Simulation summary

According to DFT (r2SCAN), Zr2O (Pnnm) has an interband ε<sub>2</sub> at 3 eV of 13 and an interband ε<sub>2</sub> at 5 eV of 8.9.
At the DFT (r2SCAN) level, Ag3 C2 O8 (P2<sub>1</sub>/c) shows an electron DOS mass m<sub>de</sub> of 7.9 m₀, a N<sub>C</sub> (300 K) of 5.5e+20 cm⁻³, an energy separation to the next conduction band of the same spin of 0.00 eV, a hole effective mass m<sub>h</sub>* of 2.9 m₀, a hole DOS mass m<sub>dh</sub> of 3.0 m₀ and a hole effective density of states (Nv) at 300 K of 1.3e+20 cm⁻³.
At the DFT (r2SCAN) level, Ba5Ga2Sn (I4/mcm) shows a 5s orbital population per Sn atom (occupied states) of 1.7, a Sn 5s-band center vs. E<sub>F</sub> (occupied states) of -6.42 eV, a 5p orbital population per Sn atom (occupied states) of 4.3 and a Sn 5p-band center vs. E<sub>F</sub> (occupied states) of -1.07 eV.
At the DFT (r2SCAN) level, Cu1 Mg1 Rh1 Sr1 (R3m) shows an absorption cross section per particle volume (C<sub>abs</sub>/V) for a small sphere immersed in water, 400 to 700 nm of 22 μm²/μm³ and an absorption cross section per particle volume (C<sub>abs</sub>/V) for a small sphere immersed in water, 700 to 1350 nm of 7.6 μm²/μm³.
At the DFT (r2SCAN) level, Al4 Au3 Si1 Y2 (P-4m2) shows a spectral reflectance R(λ) at 450 nm of 52 %, a spectral reflectance R(λ) at 550 nm of 52 %, a spectral reflectance R(λ) at 633 nm of 51 % and a spectral reflectance R(λ) at 650 nm of 51 %.
At the hybrid DFT (HSE06) level, TiICl2 (P-1) shows a calculated E<sub>g</sub> of 2.43 eV.
At the DFT (r2SCAN) level, Au1 Sn3 Y5 (P6<sub>3</sub>/mcm) shows an EFG tensor eigenvalue V<sub>zz</sub> for Sn of 11.1 ×10²¹ V/m² and an asymmetry parameter η of the Sn EFG tensor of 0.11.
According to DFT (r2SCAN), B4 La2 Ru5 (Fmmm) has a ⟨ε<sub>2</sub>^inter⟩ (800–2500 nm) of 43.
At the r2SCAN+rVV10 shifted to the HSE06 gap level, Be1 K2 P2 Rb2 (R-3m) shows a calculated absorption onset energy minus bandgap of 0.78 eV, an absorption threshold for vertical transitions at α = 10 μm⁻¹ of 2.79 eV, an α<sub>direct</sub> at λ = 589 nm of 0.19 per μm and an ideal solar conversion efficiency of a 0.5 micron thick PV cell without phonon-assisted absorption of 10.8 %.
At the DFT (r2SCAN) level, O6 P1 Pb1 V1 (P2<sub>1</sub>/c) shows an avg. Bader charge (Pb) of 1.59 e, an avg. Bader charge (V) of 2.32 e, an avg. Bader charge (P) of 3.86 e and an avg. Bader charge (O) of -1.30 e.
According to r2SCAN+rVV10, Cl8 In2 Sn3 (C2/m) has a formation energy of -1.07 eV per atom.
At the DFT (r2SCAN) level, Fe3 Ni8 (C2/m) shows a Bader volume averaged over Fe sites of 10.2 Å^3 and a Bader volume averaged over Ni sites of 11.1 Å^3.
At the DFT (r2SCAN) level, Pt3 Sr2 Zn4 (Cmce) shows a plasma frequency of 3.64 eV, an RMS Fermi velocity of 5.32 ×10⁵ m/s, a ρ<sub>0</sub> × λ of 21.5 ×10⁻¹⁶ Ω m², a ħω_p,min of 2.92 eV, a largest principal plasma frequency of 4.71 eV and an electrical resistivity times electron mean free path (ρ·λ) for transport along the best axis of 14.0 ×10⁻¹⁶ Ω m².
According to hybrid DFT (HSE06), Co2PaO4 (Imma) has a calculated smallest direct band-gap energy E<sub>g</sub>,dir of 1.47 eV and a calculated band gap in the presence of spin-orbit coupling of 1.42 eV.
According to hybrid DFT (HSE06), Ag2 Cl8 Na1 Pt1 (P2/m) has a calculated E<sub>g</sub> of 0.39 eV.
At the r2SCAN shifted to the HSE06 gap level, Tl2Pt(CN)4 (P21/c) shows a long-wavelength limit of the optical refractive index n<sub>∞</sub> of 2.03, an ε<sub>∞</sub> of 4.10, a refractive index n (λ = 589 nm) of 2.12, a birefringence Δn at long wavelengths of 0.056, a birefringence at 589 nm of 0.104 and an Abbe value of 13.